isolated system of one neutral vanadium atom and one neutral tungsten atom, lowest potential curve found, separated-atom asymptote set to zero
functional: scalar-relativistic PBE0
remark: not checked against measurements
interaction energy at a separation of 0.3 Å: 9471.8 eV
interaction energy at a separation of 0.35 Å: 6312.0 eV
interaction energy at a separation of 0.4 Å: 4297.9 eV
interaction energy at a separation of 0.45 Å: 2992.9 eV
interaction energy at a separation of 0.5 Å: 2138.5 eV
interaction energy at a separation of 0.6 Å: 1160.6 eV